Simulation summary

Task: estimate the DFT-r2SCAN result for Sn₂CuRh₄Y (space group R3̄m, No. 166).
Answer: nearest-neighbour bond length d(Rh–Cu) 2.58 Å, nearest-neighbour bond length d(Rh–Sn) 2.66 Å and nearest-neighbour bond length d(Y–Rh) 2.85 Å

Q: What does r2SCAN+U give for CeCrB₂O₆ (space group R3̄, No. 148)?
A: The nearest-neighbour bond length d(B–O) is 1.38 Å, the nearest-neighbour bond length d(Cr–O) is 1.99 Å and the nearest-neighbour bond length d(Ce–O) is 2.44 Å.

Q: What does r2SCAN+rVV10 give for Ta₂Se₉ (space group P1̄, No. 2)?
A: The closest Se–Se contact distance is 2.33 Å and the nearest-neighbour bond length d(Ta–Se) is 2.62 Å.

Q: What does DFT-r2SCAN give for Zn₂LaCa₂ (space group Cmcm, No. 63)?
A: The nearest-neighbour bond length d(La–Zn) is 3.09 Å and the nearest-neighbour bond length d(Ca–Zn) is 3.11 Å.